Calculated properties

| compound | system | method | remark | adsorption energy (negative if bound) [eV] | change in adsorption energy from the clean surface (positive if weaker) [eV] |
|---|---|---|---|---|---|
| Ru(PF3)5 adsorbed on Ru(0001) precovered with 5.7 NH per nm² | 1.59 nm² cell | RPBE//rev-vdW-DF2 | the same calculation in rev-vdW-DF2 missed its lab check on clean surfaces | 0.39 | -0.03 |